Simulation summary

formula  space group  method  cell volume per atom [Å^3/atom]
CaLa2GaO  P4/mmm  DFT (r2SCAN)  24
Pd8Pt2Sb  C2/m  DFT (r2SCAN)  15
MgAsS2Br  C2/m  r2SCAN+rVV10  22
TaVW  Imma  DFT (r2SCAN)  16
Na3CoGa3O8  R-3m  r2SCAN+U  11
Ag4MgPd3O8  C2/m  DFT (r2SCAN)  13
FeTaSe3  P21/m  r2SCAN+rVV10  22
Rb3Ge2I7  I4/mmm  r2SCAN+rVV10  42